The (010) surface of HfTi2SiO8 (space group Cmm2) (9.7 Å film) was studied in hybrid DFT (HSE06), where its ionization energy equals 7.96 eV.
ZrTi2WC4 (space group C2/m) was studied in DFT (r2SCAN), where its volume equals 10.8 Å³/atom.